| Crystal | System | Functional | Remark | E_vac − E_VBM [eV] |
|---|---|---|---|---|
| HfTiS2Se2 | sheet, +6% biaxial strain in its plane | DFT-PBE | doubtful | 6.0 |
| MoSSe | sheet | HSE06@PBE | doubtful | 6.2 |
| GeBiSbTe4 | two-dimensional crystal, isotropic in-plane strain of +2% | DFT-PBEsol | doubtful | 4.8 |
| WSSe | sheet | DFT-r2SCAN | doubtful | 5.2 |
| Sn2HfS5Se | two-dimensional crystal, isotropic in-plane strain of +0.75% | HSE06@PBE | doubtful | 6.9 |
| GeSSe | two-dimensional crystal, using the SnSSe cell parameters | LAK | doubtful | 6.7 |
| As2SeS2 | sheet, +2% biaxial strain in its plane | DFT-HSE06 | - | 6.4 |
| ordered GaSe0.25S0.75 | two-dimensional crystal, in-plane uniaxial ε = +1.6%, ⊥ shortest lattice translation, other dimensions kept constant | DFT-r2SCAN | doubtful | 6.3 |